Calculated properties

ωB97M-V//r2SCAN+rVV10 run on SiI4 adsorbed on the α-cristobalite SiO2 (101) surface (4.9 single silanols nm⁻²), molecular adsorption, coverage 0.61 nm⁻² (remark: the same calculation in r2SCAN+rVV10 missed its lab check) finished: adsorption energy, defined as E(adsorbate/surface) − E(surface) − E(free adsorbate) = -0.69 eV
rev-vdW-DF2 run on MoOF2/Mo(321) adsorption system (remark: this method missed its lab check; some starts fell apart, so it may be short-lived) finished: energy of adsorption (negative = exothermic) = -5.50 eV, formation energy (reference phases: Mo(s), HF(g), H2O(g), H2(g)) = -4.08 eV
HSE06-D3//r2SCAN+rVV10 run on SiH2(NEt2)2 adsorbed on amorphous HfO2 with 6.7 OH per nm², molecular adsorption, coverage 0.42 nm⁻² (remark: not checked against measurements; one small patch, and a learned potential made the glass) finished: adsorption energy, defined as E(adsorbate/surface) − E(surface) − E(free adsorbate) = -1.59 eV
RPBE-D3//r2SCAN+rVV10 run on EtOH adsorbed on Si(100)-(2×1), with one Cl on each dimer atom, molecular adsorption, coverage 0.85 nm⁻² (remark: not checked against measurements) finished: adsorption energy, defined as E(adsorbate/surface) − E(surface) − E(free adsorbate) = -0.21 eV